First-principles data

formula; space group; case; lab value; theory; remark; result
nickel gallium germanide Ni₄Ga₃Ge; R3; -; -; r2SCAN, harmonic; -; "minimum optical phonon frequency at q = 0 (r2SCAN, imaginary given as negative) 121 1/cm; ω_max(Γ) (r2SCAN, no LO-TO splitting) 285 1/cm; softest cell-doubling zone-boundary phonon in r2SCAN (imaginary frequencies given as negative) 86 1/cm; r2SCAN most negative phonon frequency (0 if no imaginary modes) 0 1/cm; ω_max (r2SCAN) 289 1/cm; r²SCAN mean phonon frequency 178 1/cm"
P6/mmm LaGa₂ (10-12) on a P2₁3 CoSi (100) substrate; -; -; -; r2SCAN+rVV10; -; "work of separation W_sep 2.66 J/m^2; smallest cross-interface atomic separation 2.55 Å; ΔΦ (film relative to the substrate) -1.98 eV"
TaTc on an a-HfO₂ substrate; -; -; -; r2SCAN with HSE06 band edges; "a learned potential made the glass; doubtful"; Φ_Bp 3.99 eV
Ga0.1875In0.8125P/Ga0.4375In0.5625As heterojunction, strained to Ga0.4375In0.5625As (001); -; -; -; HSE06 + SOC; -; "conduction band discontinuity ΔE_c (positive if higher in the second layer) -0.387 eV; valence band discontinuity ΔE_v (positive if higher in the first layer) -0.362 eV; computed energy gap of the first layer 1.35 eV; computed energy gap of the second layer 0.596 eV"
P-3m1 Pr₂O₂Se (01-11) on a P-43m Cu₃NbSe₄ (100) substrate; -; -; -; r2SCAN+rVV10; -; smallest cross-interface atomic separation 2.25 Å
C2/m TaAs2(20-1) on P21/m Ta2Se3(10-1); -; -; -; r2SCAN+rVV10; -; "work of separation W_sep 0.607 J/m^2; smallest cross-interface atomic separation 2.81 Å; ΔΦ (film relative to the substrate) 0.651 eV"
ZrN (100)–single-layer MoTe₂ interface; -; -; -; r2SCAN+rVV10; -; "rigid work of separation 1.14 J/m^2; interface distance d 3.14 Å; WF of the contact 2.20 eV; E_vac(with sheet) − E_vac(without sheet) 1.94 eV"
CoIn₃ intermetallic; P4₂/mnm; -; -; r2SCAN; -; "theoretical density 8.17 g/cm³; cohesive energy per atom 2.99 eV atom⁻¹; density of states at the Fermi level 0.23 per eV per atom"
P42/m La2Pd2O5(100) on Fd-3m Si(111); -; -; -; r2SCAN+rVV10; -; smallest cross-interface atomic separation 1.65 Å
Pbcn Mo2C(010) on P212121 BaSiO3(001); -; -; -; r2SCAN+rVV10; -; "smallest cross-interface atomic separation 2.16 Å; interface dipole 2.63 eV"
zinc beryllium telluride ZnBe₃Te₄; P-43m; -; -; r2SCAN; -; "work of adhesion at the interface with Ag(111) calculated with the r2SCAN functional 0.45 J/m^2; ratio of work of adhesion to work of cohesion for the interface with Ag(111) (DFT-r2SCAN) 0.25"
GaSb₀.₂₅As₀.₇₅/Ga₀.₇₅Al₀.₂₅As heterojunction, strained to AlAs₀.₈₇₅Sb₀.₁₂₅ (001); -; -; -; HSE06 + SOC; -; "conduction band discontinuity ΔE_c (positive if higher in the second layer) 0.153 eV; valence band discontinuity ΔE_v (positive if higher in the first layer) 0.401 eV; computed energy gap of the first layer 0.887 eV; computed energy gap of the second layer 1.44 eV"
Fd-3m ZnCr2O4(100) on Fd-3m Si(100); -; -; -; r2SCAN+rVV10 with HSE06 band edges; -; "valence band discontinuity ΔE_v (positive if higher in the film) -1.64 eV; conduction band discontinuity ΔE_c (positive if higher in the film) 1.50 eV"
orthorhombic ZnSnN2; Pna21; -; -; r2SCAN; -; bulk modulus K 151 GPa
I4₁/amd Zr₉S₂ (110) on a Fm-3m Na₂Se (110) substrate; -; -; -; r2SCAN+rVV10; -; "smallest cross-interface atomic separation 2.71 Å; interface dipole 0.925 eV"
SrFI on InSe; -; -; -; HSE06 with r2SCAN's spin-orbit shift; -; "computed energy gap of the bottom layer 2.39 eV; computed energy gap of the top layer 5.42 eV"
vertical In2Se3-tet/GaTe heterostructure of monolayers; -; -; -; r2SCAN+rVV10 with HSE06 band edges; -; conduction band discontinuity ΔE_c (positive if higher in the top layer) -0.409 eV
I4₁md NbP (101) on a Cmcm BaPd (010) substrate; -; -; -; r2SCAN+rVV10; -; "work of separation W_sep 1.88 J/m^2; smallest cross-interface atomic separation 2.37 Å; ΔΦ (film relative to the substrate) 3.26 eV"
I-42d MgGeP₂ (001) on top of Fm-3m SrO (100); -; -; -; r2SCAN+rVV10 with HSE06 band edges; -; "valence band discontinuity ΔE_v (positive if higher in the film) 1.11 eV; conduction band discontinuity ΔE_c (positive if higher in the film) -1.58 eV"
R-3 CaSnO₃ (01-12) on top of 4H SiC (0001)B, coincidence cell 2; -; -; -; r2SCAN+rVV10 with HSE06 band edges; -; "valence band discontinuity ΔE_v (positive if higher in the film) -2.67 eV; conduction band discontinuity ΔE_c (positive if higher in the film) -1.01 eV"
Tl3Ir on amorphous Al2O3; -; -; -; r2SCAN; a learned potential made the glass; "vacuum WF of the gate electrode with the dielectric removed 3.44 eV; unrelaxed work of adhesion 0.317 J/m^2"
Ba3Zr on amorphous HfO2; -; -; -; r2SCAN; "a learned potential made the glass; this method failed a lab check: effective work function on HfO₂"; effective work function 3.26 eV
WC on Ga2AsP(001); -; -; -; r2SCAN with HSE06 band edges; "this method failed a lab check: a barrier's change between two contacts on one III–V crystal; this method failed a lab check: a barrier's change between two nitrides or other such compounds on Si or Ge"; "Φ_Bn 1.06 eV; Φ_Bp 0.753 eV"
P6₃/mmc Mo₂GaC (0001)/Fd-3m Si (111) interface, coincidence cell 3; -; -; -; r2SCAN+rVV10 with HSE06 band edges; this method failed a lab check: a barrier's change between two metals on one substrate; "Φ_Bn 0.287 eV; Φ_Bp 0.828 eV"
P-3m1 La₂O₂Se (0001) on top of P-3m1 TiS₂ (0001); -; -; -; r2SCAN+rVV10 with HSE06 band edges; -; "valence band discontinuity ΔE_v (positive if higher in the film) -0.0520 eV; conduction band discontinuity ΔE_c (positive if higher in the film) 2.59 eV"
TiN (001)/Ti₂N (101); -; -; -; r2SCAN+rVV10; -; "work of separation W_sep 2.78 J/m^2; work of adhesion (limited to the metal's work of cohesion) 2.78 J/m^2; angle of contact 56.1 °; interface spacing 1.93 Å"
Fm-3m LaBi(100) on P42/mnm MgF2(100); -; -; -; r2SCAN+rVV10; -; "smallest cross-interface atomic separation 2.47 Å; interface dipole -0.369 eV"
vertical WSeTe/W₀.₂₅Mo₀.₇₅S₂ heterostructure of monolayers; -; -; -; HSE06 with r2SCAN's spin-orbit shift; -; "computed energy gap of the bottom layer 2.06 eV; computed energy gap of the top layer 1.49 eV"
Co (0001)/AlF₃ (10−10); -; -; -; r2SCAN+rVV10 with HSE06 band edges; -; Φ_Bn 2.99 eV
chalcopyrite ZnGeP₂; I-42d; gap: HSE06, wavelength: 589, thickness: 500; refractive index = 3.14 (at 2300 nm), size of the birefringence = 0.04 (chalcopyrite, approximate); r2SCAN with independent particles and HSE06's gap, at long wavelengths; -; "static refractive index in the independent-particle approximation 3.15; static birefringence Δn (IPA) 0.022"
TaSi₂/AlGaSb₂ (110) stack; -; -; -; r2SCAN; -; interfacial energy 1.60 J/m^2
Fm-3m TiC (100)/Pnma Sr₃SiO (010) interface; -; -; -; r2SCAN+rVV10 with HSE06 band edges; this method failed a lab check: a barrier's change between two metals on one substrate; "Φ_Bn 0.868 eV; Φ_Bp -0.184 eV"